Computed values

GdPd₂Si(100) slab [Pnma], outermost layer Gd, subsurface Si; r2SCAN; surface energy: 1.5 J/m²
tetragonal CaTiO3 [I4/mcm], (101) surface, ending in half a plane of CaO over O; r2SCAN; surface energy: 1.4 J/m²
HfGeS [P4/nmm], (001) surface, ending in S over Hf; r2SCAN; surface energy: 0.5 J/m²
HgBeSe₂(102) slab [I-42d], outermost layer Se, subsurface Hg₂Be₂Se₂; r2SCAN; surface energy: 0.3 J/m²
NiSi2 [Cmce], (110) surface, ending in Si over Ni; r2SCAN; surface energy: 1.2 J/m²
Hf₅Si₄(110) slab [P4₁2₁2], outermost layer half a plane of Hf, subsurface 2 Si; r2SCAN; surface energy: 2.1 J/m²
IrAl₃(0001) slab [P6₃/mmc], outermost layer Al, subsurface IrAl; r2SCAN; surface energy: 1.5 J/m²
double perovskite Cs₂NaInF₆(100) slab, outermost layer half a plane of Cs, subsurface F; r2SCAN; surface energy: 0.4 J/m²
RbGdS₂(10-14) slab [R-3m], outermost layer S, subsurface RbGd; r²SCAN+rVV10; surface energy: 0.5 J/m²
Gd₂HfO₅(110) slab [Cmcm], outermost layer 3 O, subsurface Hf; r2SCAN; surface energy: 0.8 J/m²
Ca5MnO6 [C2/m], (201) surface, ending in half a plane of Mn over O; r²SCAN+U; surface energy: 1.0 J/m²
LiCaSb(001) slab [Pnma], outermost layer Ca, subsurface Sb; r2SCAN; surface energy: 0.8 J/m²
Sr₂Sb(001) slab [I4/mmm], outermost layer Sr, subsurface Sb; r²SCAN+rVV10; surface energy: 0.6 J/m²
Mg2ZnIn [P4/mmm], (102) surface, ending in Mg over ZnIn; r2SCAN; surface energy: 0.6 J/m²
NaAuO2 [Cmcm], (010) surface, ending in Na over 2 O; r2SCAN; surface energy: 0.5 J/m²
La₃AgGeS₇(10-10) slab [P6₃], outermost layer half a plane of Ag, subsurface S; r2SCAN; surface energy: 0.7 J/m²
Pt₅InP(100) slab [P4/mmm], outermost layer half a plane of Pt₂In, subsurface Pt₃P; r2SCAN; surface energy: 1.8 J/m²
AlCl₃(010) slab [C2/m], outermost layer 2 Cl, subsurface Al; r²SCAN+rVV10; surface energy: 0.3 J/m²
IrP₃O₉(01-1) slab [P-1], outermost layer O, subsurface P; r2SCAN; surface energy: 1.1 J/m²
MgZrO₃(11-20) slab [R3c], outermost layer O, subsurface 2 O; r2SCAN; surface energy: 1.7 J/m²
Sc₄Ir₂Cu(0001) slab [R-3m], outermost layer Sc, subsurface Ir; r2SCAN; surface energy: 1.2 J/m²
ThCo(010) slab [Cmcm], outermost layer Th, subsurface Co; r2SCAN; surface energy: 1.0 J/m²
SrCu₂(BO₃)₂(001) slab [I4/mcm], outermost layer half a plane of Sr, subsurface Cu₂B₂O₆; r2SCAN; surface energy: 0.6 J/m²
SrCoZn2Ga [P4/mmm], (001) surface, ending in half a plane of SrGa over CoZn2; r2SCAN; surface energy: 1.2 J/m²
HgIn₂Te₂(100) slab [P2₁/m], outermost layer Te, subsurface In, Te and HgIn; r²SCAN+rVV10; surface energy: 0.3 J/m²
AgCu₂TaSe₄(101) slab [P-42m], outermost layer half a plane of AgCuSe₂, subsurface Se; r²SCAN+rVV10; surface energy: 0.6 J/m²
Sr₂AgZn₇(112) slab [P-4m2], outermost layer 2 Zn, subsurface Sr₂AgZn₃; r2SCAN; surface energy: 0.8 J/m²
RhIn₃(100) slab [P4₂/mnm], outermost layer half a plane of In, subsurface RhIn₂; r2SCAN; surface energy: 1.0 J/m²
ZrTa₂C(100) slab [Cmmm], outermost layer ZrTa₂C, subsurface ZrTa₂C; r2SCAN; surface energy: 2.3 J/m²
SnP₂O₆(110) slab [P2₁/c], outermost layer O, subsurface O, P, 3 O, PO, SnO, PO and P; r²SCAN+rVV10; surface energy: 0.4 J/m²
CrB-type YCo [Cmcm], (001) surface, ending in YCo over YCo; r2SCAN; surface energy: 1.4 J/m²
Nb10Si6C [P-31m], (0001) surface, ending in half a plane of Nb over Nb3Si3; r2SCAN; surface energy: 2.1 J/m²